Calculated properties

Formula, Symmetry, Functional, Formation energy [eV/atom]
LiCdWF8, I-4, r²SCAN+U, -2.79
YPt4Cd, F-43m, DFT-r2SCAN, -0.88